LAK on r2SCAN geometries predicts that an O atom (neighbours Ga at 1.81 Å (which has 3 O), Zn at 1.89 Å (4 O), In at 2.16 Å (6 O); 2.97 Å from the defect) at an O vacancy (charge +1; the missing O was bonded to 1 In, 1 Ga and 2 Zn; nearest metals Ga at 1.8 Å, Zn at 2.1 Å, Zn at 2.5 Å, In at 2.6 Å and Ga at 3.5 Å) in amorphous phase of InGaZnO4 (3 K/ps quench) (remark: not checked against measurements; a learned potential made the glass; it may ionize in a larger cell; this form is never the stable one in HSE06) has a ¹⁷O isotropic hyperfine coupling constant of -45.1 MHz, a principal ¹⁷O hyperfine coupling constant of smallest magnitude of -36.0 MHz, an intermediate-magnitude principal value of the ¹⁷O hyperfine tensor of -36.3 MHz and a principal ¹⁷O HFCC (largest in magnitude) of -62.9 MHz.